Relaxed structures from a DFT study of these cases:
- C on O's site with added H near the interface of amorphous Al2O3 on amorphous InGaZnO4
- C on O's site near the interface of amorphous Al2O3 on amorphous InGaZnO4

They can include metastable forms and reference structures, such as a clean host or a free molecule. Learned potentials proposed many of the starting structures, and made any amorphous part.

A periodic cell (Al52CGa20In20O157Zn20, charge +3, net moment 1 μB), relaxed in r2SCAN:
270
Lattice="11 0 0 0 11 0 0 0 25.6374" pbc="T T T"
O 7.614 9.41 0.134
O 0.412 10.025 0.314
In 2.57 3.86 0.432
O 5.754 7.091 0.638
Zn 3.445 0.473 0.724
Zn 6.527 10.75 0.819
In 9.473 9.297 1.038
O 5.803 3.093 1.124
Ga 5.693 5.204 1.067
In 0.07 6.169 1.086
In 3.662 7.467 1.134
O 9.232 4.277 1.186
O 3.843 5.316 1.287
O 1.465 7.721 1.29
Zn 10.805 3.146 1.437
O 10.941 1.27 1.588
O 2.972 2.122 1.695
O 3.335 9.774 1.7
Zn 1.446 9.567 2.001
O 1.011 4.556 2.154
O 5.754 0.177 2.478
Ga 6.018 2.037 2.561
O 8.864 10.6 2.586
O 9.769 6.528 2.717
O 7.951 7.874 2.718
O 6.552 5.311 2.81
Zn 8.498 4.942 2.921
C 9.241 7.767 2.907
Ga 10.317 0.588 3.144
O 4.542 7.625 3.1
O 7.628 1.883 3.378
Ga 2.992 1.892 3.502
In 4.316 9.763 3.595
O 0.378 10.015 3.559
Ga 1.706 4.657 3.789
O 4.779 2.513 3.891
Zn 5.294 4.523 4.037
In 7.404 10.801 4.128
In 6.417 7.351 4.164
O 3.035 0.28 4.342
O 1.762 2.907 4.398
O 3.45 5.016 4.408
Ga 10.037 8.868 4.378
O 9.357 4.212 4.519
Zn 3.492 6.897 4.576
O 6.046 9.357 4.676
O 10.207 1.419 4.75
Zn 8.331 2.54 4.988
Zn 1.651 10.024 5.038
O 2.997 8.648 5.122
Zn 10.936 3.197 5.446
O 1.05 5.249 5.426
O 6.45 3.892 5.508
O 7.979 6.961 5.46
O 8.944 9.99 5.507
Ga 5.522 2.294 5.67
O 6.692 0.92 5.864
O 10.897 8.328 5.924
O 5.046 6.727 6.013
In 8.438 5.074 6.179
In 2.683 4.077 6.354
O 3.909 2.279 6.54
Zn 0.452 6.596 6.638
O 1.042 10.772 6.749
In 9.996 0.612 6.806
O 9.208 2.668 6.804
Zn 2.81 0.724 6.95
In 8.804 8.238 6.978
In 4.03 8.27 6.99
O 1.057 2.989 7.075
O 4.272 10.355 7.304
Zn 5.645 5.502 7.492
O 9.703 6.236 7.521
O 1.905 7.611 7.625
In 6.412 10.829 7.695
Ga 0.885 9.191 7.796
O 3.988 4.49 7.907
O 7.388 4.626 7.921
O 7.015 8.804 7.904
O 8.434 0.373 8.244
O 5.969 1.916 8.473
In 7.962 2.632 8.517
Ga 4.29 2.736 8.543
O 10.189 8.972 8.557
In 0.265 3.233 8.935
O 3.219 1.196 8.959
O 10.876 1.134 9.051
Zn 8.612 5.567 9.143
O 4.209 8.342 9.099
Ga 3.845 10.224 9.232
O 1.946 9.773 9.299
O 5.845 6.173 9.36
O 9.424 3.833 9.65
Zn 2.283 7.576 9.61
In 6.296 8.198 9.778
Zn 1.531 0.588 9.889
O 5.621 10.489 9.854
O 1.772 3.957 10.073
Ga 10.037 7.944 10.148
In 9.383 0.187 10.233
O 8.341 7.12 10.255
O 4.531 3.405 10.367
O 0.517 6.937 10.419
Zn 5.984 1.367 10.525
O 7.897 1.723 10.526
Ga 4.716 5.28 10.466
O 3.2 6.379 10.827
Ga 2.897 2.985 11.255
O 9.722 9.399 11.259
O 2.096 1.376 11.538
In 9.123 2.957 11.723
In 1.243 5.356 11.679
O 3.381 9.345 11.804
Zn 7.547 6.369 12.034
Ga 4.213 7.513 12.016
O 5.889 8.494 11.981
O 10.128 1.006 12.11
O 5.437 5.932 12.113
O 5.15 1.256 12.246
O 10.966 3.647 12.277
O 8.128 4.625 12.441
Zn 4.969 10.353 12.366
O 2.834 4.165 12.63
Ga 0.823 1.228 12.852
Ga 9.777 9.007 13.063
O 8.288 7.83 13.246
Ga 2.241 9.114 13.266
O 0.493 8.283 13.39
Zn 4.366 4.856 13.491
O 3.193 7.355 13.505
Ga 5.973 1.989 13.679
O 7.859 2.153 13.68
O 0.509 5.603 13.65
Ga 6.669 8.486 13.811
O 1.447 10.755 13.791
O 5.904 3.79 14.015
Al 10.992 3.972 14.084
Al 7.721 4.1 14.076
O 6.215 10.238 14.075
O 0.581 2.261 14.348
O 9.498 10.078 14.531
Al 0.592 6.998 14.631
In 9.302 1.175 14.909
O 9.36 3.786 14.888
O 7.426 5.622 15.046
O 3.03 9.257 15.07
O 5.696 7.642 15.236
O 4.096 5.707 15.337
Al 3.58 7.532 15.318
O 5.33 1.479 15.377
Al 1.841 10.461 15.545
O 10.156 7.29 15.589
O 3.011 3.377 15.749
O 1.923 6.774 15.719
Al 6.158 10.951 15.695
Al 5.791 5.748 15.85
O 0.632 4.226 15.961
Al 2.406 5.042 16.032
Al 9.778 9.04 15.988
Al 1.334 2.487 16.062
Al 8.604 6.538 16.058
O 7.805 0.334 16.259
O 2.181 0.976 16.274
O 8.142 8.318 16.316
Al 4.558 2.785 16.381
O 0.404 9.707 16.358
O 10.479 1.897 16.602
Al 9.772 3.613 16.715
O 5.701 4.141 16.783
O 5.494 9.778 16.818
Al 6.487 8.261 16.945
O 8.921 5.189 17.201
O 8.039 2.837 17.264
O 3.918 7.681 17.268
O 6.655 6.425 17.376
Al 7.252 4.362 17.622
O 2.69 10.172 17.738
Al 7.859 1.18 17.817
O 2.447 5.218 17.802
O 4.239 1.932 17.885
Al 4.146 9.321 17.856
O 1.51 2.588 18.033
Al 2.584 1.038 18.12
Al 0.946 9.592 18.073
Al 2.703 6.874 18.31
O 10.307 3.564 18.535
O 1.336 7.94 18.547
Al 10.848 1.807 18.63
O 10.177 9.113 18.611
O 6.443 0.544 18.678
Al 1.175 4.293 18.689
O 6.748 8.524 18.724
O 0.826 0.222 18.834
O 9.271 0.854 18.815
O 0.158 5.73 19.128
Al 7.209 6.818 19.156
O 7.454 4.741 19.342
Al 9.451 5.061 19.294
Al 10.692 7.468 19.332
Al 5.04 1.504 19.426
O 8.946 6.838 19.352
O 4.547 9.345 19.647
Al 9.463 10.326 19.677
Al 6.368 9.974 19.805
O 3.326 0.87 19.881
O 3.499 6.732 19.895
O 2.039 4.171 20.284
O 5.908 2.811 20.4
O 5.966 6.408 20.367
O 0.445 1.946 20.452
O 7.977 10.16 20.536
Al 0.949 0.222 20.72
Al 6.111 4.636 20.739
Al 4.835 7.767 20.74
O 5.549 0.336 20.921
O 2.031 9.762 20.862
Al 2.995 5.469 21.015
Al 3.719 10.444 20.956
O 9.674 4.738 21.062
O 0.062 7.541 21.07
O 10.417 10.411 21.113
Al 1.396 2.991 21.435
O 6.192 8.765 21.495
Al 6.487 1.674 21.698
O 4.409 4.581 21.66
Al 0.109 5.795 21.8
Al 1.661 8.177 21.784
O 3.619 8.263 22.018
O 1.884 6.325 22.06
Al 7.639 9.502 22.129
O 8.185 2.118 22.17
Al 8.723 3.863 22.235
O 7.14 4.718 22.262
O 2.761 2.399 22.443
O 0.626 4.066 22.536
O 1.001 0.469 22.556
O 3.852 10.874 22.797
Al 4.168 3.334 22.895
Al 10.651 10.213 22.87
O 9.115 9.024 22.995
O 5.592 2.269 23.125
O 7.081 10.975 23.131
Al 2.478 0.86 23.31
O 10.27 6.041 23.349
O 0.808 8.868 23.346
Al 6.613 5.726 23.628
O 5.09 6.462 23.585
Al 4.146 7.889 23.645
Al 8.387 1.171 23.72
Al 5.352 10.738 23.724
Al 9.435 7.466 23.815
O 9.293 3.742 23.935
Al 0.042 4.256 24.149
O 9.936 0.423 24.179
O 7.709 7.058 24.154
O 5.398 9.058 24.281
O 4.072 3.388 24.668
O 2.875 8.052 24.845
O 2.115 0.716 24.988
Al 5.652 2.479 25.033
O 7.535 1.963 25.082
O 6.677 4.638 25.068
Al 1.126 8.484 25.086
O 0.451 2.755 25.2
O 1.109 5.216 25.21
Al 6.623 8.083 25.151
O 5.187 0.675 25.264
Al 0.367 0.901 25.433
Ga 8.226 3.666 25.439
O 10.306 7.737 25.378

A periodic cell (Al52CGa20In20O157Zn20, charge +3, net moment 1 μB), relaxed in r2SCAN:
270
Lattice="11 0 0 0 11 0 0 0 25.6374" pbc="T T T"
O 7.515 9.423 0.174
O 0.572 10.13 0.227
In 2.508 3.892 0.448
In 9.491 9.785 0.534
Zn 3.459 0.581 0.712
O 5.778 7.083 0.655
Zn 6.377 10.729 0.859
O 5.735 3.113 1.132
Ga 5.634 5.189 1.082
In 3.689 7.497 1.051
O 1.519 7.836 1.146
O 9.098 4.258 1.284
O 3.791 5.356 1.259
In 0.213 6.234 1.352
Zn 10.677 3.103 1.547
O 10.88 1.189 1.599
O 3.524 9.825 1.574
O 2.927 2.191 1.671
Zn 1.628 9.666 1.889
O 0.888 4.431 2.255
O 8.369 7.42 2.386
O 8.917 10.387 2.52
O 5.912 0.223 2.611
Ga 6 2.092 2.597
C 9.499 7.327 2.66
O 6.401 5.292 2.865
Zn 8.115 4.237 3.002
Ga 10.388 0.316 3.15
O 4.428 7.635 3.077
O 7.684 2.264 3.246
Ga 2.914 2.026 3.481
O 0.492 9.742 3.467
O 1.119 6.735 3.617
In 4.343 9.796 3.569
O 4.726 2.568 3.882
O 2.928 0.299 4.037
Ga 1.387 4.842 3.989
Zn 5.005 4.612 4.087
Ga 10.882 8.023 4.101
In 7.524 10.643 4.152
Zn 2.991 7.074 4.278
In 6.203 7.188 4.267
O 1.726 2.981 4.459
O 9.329 4.11 4.537
O 3.227 5.155 4.562
O 6.088 9.254 4.566
O 10.258 1.23 4.702
Zn 8.495 2.286 5.012
Zn 1.691 10.197 5.031
O 3.034 8.796 5.127
O 8.013 6.916 5.207
O 6.254 4.058 5.544
Zn 0.015 2.977 5.61
O 6.786 1.022 5.723
Ga 5.536 2.36 5.651
O 8.781 10.078 5.747
O 0.816 4.938 5.831
O 10.812 8.164 5.879
In 8.366 5.058 6.089
O 5.112 6.702 6.065
In 2.694 4.028 6.397
O 3.953 2.228 6.554
O 9.384 2.486 6.836
Zn 0.384 6.505 6.839
In 8.774 8.218 6.782
O 1.016 10.689 6.766
In 9.961 0.4 6.902
In 4.08 8.267 6.914
Zn 2.566 0.935 7.166
O 1.293 2.59 7.202
O 4.343 10.37 7.266
Zn 5.663 5.397 7.455
O 9.541 6.258 7.492
O 1.913 7.562 7.597
In 6.479 10.806 7.614
O 7.022 8.764 7.832
Ga 0.94 9.14 7.841
O 7.434 4.499 7.874
O 3.998 4.442 7.955
O 8.419 0.36 8.378
O 6.027 1.864 8.449
In 8.038 2.571 8.53
Ga 4.357 2.691 8.548
O 10.216 8.928 8.486
In 0.326 3.07 8.975
O 4.252 8.303 9.038
O 3.283 1.155 9.052
Zn 8.574 5.53 9.109
O 10.927 1.003 9.219
Ga 3.934 10.204 9.153
O 5.921 6.103 9.334
O 2.028 9.72 9.291
O 9.492 3.797 9.62
Zn 2.349 7.542 9.58
In 6.33 8.157 9.713
O 5.674 10.439 9.867
Zn 1.603 0.444 10.031
O 1.803 3.917 10.068
Ga 10.049 7.925 10.087
O 8.36 7.097 10.244
In 9.361 0.188 10.369
O 4.586 3.37 10.375
Ga 4.759 5.252 10.445
O 0.54 6.919 10.368
Zn 6.012 1.329 10.508
O 7.911 1.748 10.592
O 3.24 6.358 10.811
Ga 2.945 2.961 11.251
O 9.779 9.365 11.256
O 2.114 1.373 11.598
In 1.27 5.342 11.649
In 9.14 2.995 11.735
O 3.396 9.329 11.811
Zn 7.55 6.376 12.012
Ga 4.236 7.499 12.009
O 5.915 8.468 11.968
O 5.457 5.918 12.098
O 5.165 1.243 12.232
O 10.098 1.009 12.283
O 10.98 3.663 12.274
Zn 5.011 10.333 12.306
O 8.131 4.639 12.452
O 2.864 4.16 12.607
Ga 0.848 1.231 12.908
Ga 9.807 8.965 13.063
O 8.307 7.813 13.248
Ga 2.276 9.115 13.283
O 0.531 8.272 13.391
Zn 4.374 4.868 13.486
O 3.23 7.35 13.513
Ga 5.965 1.998 13.667
O 7.847 2.176 13.706
O 0.593 5.595 13.654
Ga 6.683 8.478 13.796
O 1.463 10.747 13.825
O 5.899 3.796 14.025
Al 0.022 3.987 14.084
Al 7.725 4.097 14.083
O 6.243 10.231 14.056
O 0.66 2.315 14.359
O 9.515 10.047 14.525
Al 0.635 6.993 14.632
In 9.312 1.15 14.857
O 9.387 3.809 14.876
O 7.436 5.615 15.058
O 3.055 9.256 15.088
O 5.719 7.642 15.238
O 4.112 5.709 15.347
Al 3.61 7.533 15.323
O 5.333 1.474 15.368
O 10.182 7.28 15.57
Al 1.865 10.458 15.574
O 1.949 6.786 15.745
Al 6.175 10.95 15.671
O 3.024 3.385 15.762
Al 5.804 5.745 15.859
O 0.643 4.242 16.003
Al 2.428 5.049 16.045
Al 8.633 6.528 16.042
Al 9.8 9.026 15.98
Al 1.351 2.501 16.072
O 7.82 0.332 16.241
O 2.188 0.985 16.291
O 8.172 8.299 16.331
Al 4.576 2.788 16.374
O 0.415 9.704 16.375
O 10.487 1.897 16.583
Al 9.784 3.614 16.705
O 5.715 4.139 16.792
O 5.516 9.785 16.807
Al 6.506 8.261 16.938
O 8.928 5.193 17.205
O 8.051 2.841 17.252
O 3.939 7.692 17.27
O 6.653 6.427 17.39
Al 7.268 4.365 17.623
O 2.694 10.183 17.74
Al 7.874 1.183 17.794
O 2.477 5.222 17.817
Al 4.159 9.338 17.836
O 4.252 1.94 17.882
Al 2.598 1.052 18.128
O 1.516 2.596 18.052
Al 0.952 9.606 18.09
Al 2.711 6.889 18.297
O 10.303 3.56 18.543
Al 10.852 1.814 18.629
O 1.357 7.962 18.571
O 10.187 9.117 18.628
O 6.46 0.555 18.675
Al 1.164 4.315 18.665
O 6.763 8.537 18.72
O 9.277 0.857 18.81
O 0.829 0.236 18.86
O 0.138 5.752 19.039
Al 7.22 6.83 19.149
O 7.477 4.734 19.349
Al 9.458 5.071 19.294
Al 10.697 7.47 19.324
Al 5.054 1.512 19.418
O 8.947 6.847 19.381
O 4.558 9.364 19.628
Al 9.464 10.333 19.676
Al 6.379 9.992 19.789
O 3.35 0.877 19.875
O 3.503 6.747 19.887
O 1.971 4.234 20.302
O 5.969 6.411 20.347
O 5.915 2.821 20.397
O 0.429 1.966 20.485
O 7.98 10.176 20.541
Al 0.926 0.252 20.746
Al 6.118 4.646 20.724
Al 4.849 7.781 20.697
O 5.562 0.344 20.927
O 2.02 9.813 20.891
Al 2.996 5.493 21.009
Al 3.727 10.45 20.952
O 9.721 4.758 21.082
O 0.088 7.529 21.059
O 10.405 10.418 21.127
Al 1.351 3.048 21.456
O 6.198 8.763 21.485
O 4.406 4.595 21.649
Al 6.487 1.695 21.698
Al 0.139 5.822 21.847
Al 1.675 8.195 21.767
O 3.636 8.313 21.963
O 1.919 6.355 22.088
Al 7.625 9.516 22.125
O 8.194 2.136 22.198
Al 8.734 3.888 22.24
O 7.148 4.732 22.246
O 2.744 2.411 22.391
O 0.933 0.491 22.63
O 0.642 4.103 22.623
O 3.838 10.898 22.798
Al 4.142 3.348 22.881
Al 10.64 10.188 22.869
O 9.094 9.039 23.02
O 5.574 2.284 23.119
O 7.073 10.992 23.136
Al 2.466 0.895 23.281
O 0.803 8.863 23.315
O 10.317 6.098 23.403
Al 6.618 5.721 23.621
O 5.127 6.517 23.572
Al 4.171 7.933 23.58
Al 8.341 1.189 23.743
Al 5.34 10.78 23.726
Al 9.436 7.49 23.873
O 9.265 3.834 23.955
Al 0.005 4.367 24.22
O 7.719 7.044 24.174
O 9.844 0.347 24.318
O 5.404 9.089 24.259
O 4.032 3.428 24.649
O 2.901 8.077 24.758
O 2.172 0.913 24.971
Al 5.636 2.553 25.025
O 6.614 4.609 25.046
Al 1.15 8.479 25.044
O 7.516 2.001 25.088
Al 6.597 8.068 25.126
O 5.188 0.722 25.266
O 0.362 2.823 25.266
O 1.054 5.297 25.326
O 10.269 7.921 25.405
Al 0.45 1.009 25.457
Ga 8.204 3.701 25.454

A periodic cell (Al52CGa20In20O157Zn20, charge +3, net moment 1 μB), relaxed in r2SCAN:
270
Lattice="11 0 0 0 11 0 0 0 25.6374" pbc="T T T"
Ga 8.242 3.591 0.005
O 7.639 9.412 0.241
O 0.32 9.865 0.367
In 2.701 3.911 0.504
Zn 3.423 0.413 0.687
Zn 6.574 10.866 0.712
O 5.798 7.234 0.752
In 0.059 6.068 1.001
In 9.467 8.9 1.022
O 5.825 3.12 1.107
Ga 5.815 5.347 1.121
In 3.662 7.492 1.121
O 1.453 7.632 1.178
O 3.953 5.356 1.33
O 10.795 1.105 1.546
Zn 10.983 3.003 1.455
O 9.21 3.889 1.518
O 2.976 2.105 1.654
O 3.304 9.716 1.667
O 9.476 6.99 1.991
Zn 1.438 9.415 2.015
O 1.034 4.498 2.156
O 5.69 0.147 2.384
Ga 5.927 1.988 2.49
O 6.57 5.505 2.902
O 9.108 9.962 2.89
Ga 10.391 0.37 3.118
O 7.627 1.672 3.119
O 4.412 7.622 3.156
Zn 8.623 5.899 3.348
Zn 8.863 2.997 3.386
Ga 2.994 1.977 3.478
In 4.333 9.778 3.531
O 0.826 6.773 3.695
O 0.569 9.994 3.673
O 4.799 2.604 3.848
Ga 1.501 4.731 3.909
C 10.667 7.113 3.872
Zn 5.167 4.609 3.97
O 3.129 0.345 4.226
In 7.453 10.829 4.153
O 1.718 2.917 4.387
O 9.458 4.427 4.407
In 6.17 7.28 4.371
O 10.097 1.488 4.528
O 3.293 5.1 4.462
Ga 10.139 8.948 4.485
O 6.119 9.33 4.526
Zn 3.246 6.989 4.58
O 8.017 6.819 5.177
O 2.988 8.752 5.178
Zn 1.83 10.285 5.163
O 6.312 4.066 5.51
O 8.923 9.975 5.536
Ga 5.59 2.37 5.644
Zn 0.016 3.093 5.617
O 0.94 5.009 5.74
O 6.652 0.915 5.814
O 4.967 6.77 6.093
In 8.365 4.801 6.151
O 10.784 8.342 6.196
In 2.746 4.036 6.41
In 9.838 0.672 6.58
O 4.005 2.276 6.579
Zn 0.381 6.526 6.8
O 0.881 10.829 6.77
O 9.516 2.798 6.941
In 8.747 8.144 7.003
In 3.908 8.304 7.056
Zn 2.552 0.988 7.225
O 1.316 2.653 7.187
O 4.182 10.408 7.322
Zn 5.637 5.471 7.492
O 9.532 6.181 7.48
In 6.336 10.844 7.64
O 1.828 7.617 7.676
O 6.98 8.796 7.83
Ga 0.744 9.209 7.804
O 7.354 4.514 7.94
O 4.003 4.489 7.97
O 8.418 0.426 8.111
O 6.035 1.889 8.55
In 8.04 2.583 8.573
Ga 4.377 2.736 8.596
O 10.069 9.042 8.713
In 0.242 3.129 8.937
O 3.272 1.204 9.109
O 4.189 8.375 9.136
Zn 8.548 5.521 9.172
Ga 3.853 10.261 9.239
O 5.86 6.188 9.334
O 1.909 9.772 9.269
O 10.9 1.107 9.368
O 9.415 3.809 9.696
Zn 2.24 7.651 9.66
In 6.285 8.212 9.769
O 5.696 10.448 9.788
O 1.747 3.951 10.033
In 9.336 10.962 10.042
Zn 1.556 0.475 10.098
O 8.312 7.116 10.266
Ga 9.998 7.937 10.276
O 4.55 3.44 10.384
O 0.488 6.942 10.432
Ga 4.705 5.31 10.452
Zn 6.085 1.263 10.561
O 8.026 1.545 10.564
O 3.199 6.426 10.812
Ga 2.894 3.002 11.222
O 9.754 9.43 11.375
O 2.101 1.413 11.632
In 1.239 5.356 11.659
In 9.147 2.857 11.806
O 3.374 9.391 11.799
Ga 4.224 7.545 12.002
O 5.892 8.53 11.974
O 5.446 5.968 12.086
Zn 7.537 6.334 12.054
O 5.168 1.262 12.226
O 10.947 3.703 12.26
O 8.106 4.575 12.404
Zn 4.949 10.368 12.458
O 2.868 4.226 12.556
O 10.087 1.055 12.714
Ga 0.904 1.287 13.014
O 8.31 7.809 13.247
Ga 9.804 9.01 13.195
Ga 2.273 9.13 13.299
O 0.538 8.298 13.423
Zn 4.349 4.913 13.488
O 3.236 7.386 13.51
Ga 5.926 2.061 13.669
O 7.79 2.204 13.711
O 0.608 5.638 13.675
Ga 6.7 8.489 13.799
O 1.532 10.777 13.852
O 5.88 3.857 14.03
Al 0.061 4.019 14.067
Al 7.74 4.095 14.069
O 6.24 10.242 14.058
O 0.963 2.514 14.327
Al 0.652 7.024 14.678
O 9.515 9.979 14.702
In 9.304 1.097 14.796
O 9.428 3.809 14.839
O 7.477 5.622 15.042
O 3.163 9.297 15.067
O 5.741 7.652 15.228
O 4.136 5.747 15.344
Al 3.657 7.564 15.326
O 5.307 1.487 15.351
Al 1.973 10.491 15.576
O 10.231 7.279 15.665
Al 6.172 10.974 15.667
O 3.079 3.445 15.796
Al 5.836 5.742 15.834
O 1.993 6.831 15.763
Al 1.428 2.548 16.063
O 0.671 4.29 16.069
Al 2.457 5.092 16.069
Al 8.66 6.535 16.051
O 7.802 0.377 16.215
Al 9.868 9.012 16.208
O 2.279 1.026 16.279
O 0.56 9.678 16.332
Al 4.607 2.812 16.38
O 8.188 8.276 16.367
O 10.543 1.893 16.482
Al 9.831 3.606 16.661
O 5.752 4.146 16.766
O 5.56 9.794 16.81
Al 6.526 8.254 16.94
O 8.944 5.183 17.2
O 8.081 2.855 17.251
O 3.982 7.71 17.294
O 6.652 6.424 17.381
Al 7.283 4.371 17.616
O 2.792 10.221 17.733
Al 7.896 1.199 17.768
O 2.537 5.239 17.841
O 4.317 1.98 17.899
Al 4.231 9.346 17.863
O 1.565 2.595 18.035
Al 1.066 9.614 18.028
Al 2.671 1.089 18.107
Al 2.755 6.903 18.316
O 10.167 9.107 18.391
O 10.348 3.541 18.478
Al 10.896 1.803 18.583
Al 1.185 4.315 18.623
O 1.395 7.985 18.562
O 6.492 0.579 18.672
O 9.323 0.833 18.733
O 6.748 8.532 18.731
O 0.871 0.209 18.797
O 0.16 5.762 18.939
Al 7.23 6.819 19.146
Al 9.478 5.066 19.188
Al 10.722 7.465 19.239
O 7.467 4.79 19.332
O 8.973 6.867 19.325
Al 5.118 1.565 19.439
Al 9.499 10.297 19.571
O 4.589 9.397 19.662
Al 6.408 10.02 19.782
O 3.382 0.939 19.878
O 3.504 6.762 19.927
O 1.956 4.225 20.31
O 0.467 1.919 20.404
O 5.967 2.879 20.421
O 6.003 6.45 20.402
O 8.031 10.161 20.484
Al 0.983 0.206 20.663
Al 4.864 7.802 20.74
Al 6.186 4.688 20.779
O 2.109 9.78 20.844
O 5.63 0.412 20.93
O 9.764 4.678 20.908
Al 3.766 10.522 20.922
Al 2.988 5.483 21.031
O 0.133 7.528 20.972
O 10.481 10.324 20.999
Al 1.346 2.985 21.421
O 6.193 8.832 21.521
Al 6.59 1.774 21.713
O 4.415 4.612 21.683
Al 0.079 5.786 21.714
Al 1.708 8.167 21.739
O 3.637 8.192 22.034
O 1.836 6.277 22.105
Al 7.662 9.563 22.091
O 8.256 2.27 22.256
O 7.212 4.804 22.325
Al 8.92 4.148 22.374
O 0.98 0.478 22.495
O 2.713 2.427 22.495
O 0.475 3.967 22.562
O 3.861 10.907 22.748
Al 10.662 10.191 22.781
Al 4.163 3.341 22.887
O 9.135 9.047 22.918
O 9.852 5.964 22.999
O 7.135 0.029 23.117
O 5.608 2.297 23.125
Al 2.445 0.822 23.294
O 0.852 8.881 23.271
Al 5.376 10.791 23.647
Al 8.443 1.24 23.721
Al 6.676 5.766 23.711
Al 9.382 7.458 23.675
Al 4.184 7.901 23.654
O 5.136 6.479 23.753
O 9.953 0.381 24.14
O 9.354 3.72 24.154
Al 0.144 3.877 24.237
O 7.696 7.167 24.185
O 5.406 9.126 24.273
O 4.103 3.42 24.666
O 2.893 8.039 24.819
O 2.074 0.457 24.952
Al 5.648 2.474 25.023
Al 1.132 8.428 25.006
O 7.523 1.921 25.124
O 10.404 7.616 25.134
O 5.156 0.694 25.218
O 0.553 2.506 25.25
O 6.842 4.762 25.211
O 1.09 5.035 25.177
Al 6.603 8.157 25.162
Al 0.324 0.685 25.433
